## RuCl4* → RuCl3* + Cl* on Ru(0001) precovered with 4.9 C2H5/nm², cell cross-section 1.02 nm^2
rev-vdW-DF2 results
remark: this method missed its lab check on clean surfaces' barriers; the layer has a lower arrangement that the search missed; the barrier may be too high, as the path starts above the reactants' lowest state; the layer rearranges into a higher form than its reference, and a lower one may exist; the search may have missed a lower arrangement of the layer
transition-state destabilization relative to the clean surface, both energies referenced to the gas (positive = less stable): 2.55 eV

## reaction Rh(C2H4)2(acac)* → Rh(CH3C(O)CHC(CH2)O)(C2H4)2* + H* on Rh(211) precovered with 4.5 Si per nm², 1.78 nm² cell, acac: acetylacetonate
r2SCAN+rVV10//rev-vdW-DF2 results
remark: the same calculation in rev-vdW-DF2 missed its lab check on clean surfaces' barriers; the slab's lower magnetic state isn't used; it binds differently on the clean surface
transition-state destabilization relative to the clean surface, both energies referenced to the gas (positive = less stable): -0.12 eV